DFT results

According to HSE06 on r²SCAN geometries, a Ga atom (bonded to 5 O; 2.62 Å from the defect) at interstitial H (charge -1; as H on metal; nearest metals Ga at 1.6 Å, Zn at 2.0 Å, Ga at 2.6 Å, Zn at 3.1 Å and In at 3.2 Å) in amorphous InGaZnO4 of low density (5.53 g/cm³) (remark: such values missed their lab check; a learned potential made the glass; usually not the lowest form at this charge) has a gallium-71 quadrupolar coupling C_Q of 20.3 MHz.